Computed values

| Compound | System | Theory | Remark | A_iso(29Si) of the atom with the highest spin population, q = -1 [MHz] |
|---|---|---|---|---|
| C vacancy (V_C) near the SiO2/4H-SiC(1-100) interface | 3.7 Å into the 4H-SiC from interface 1, at a site bonded to 4 Si | DFT-HSE06 | one site in one model; this method missed its lab check | -313.1 |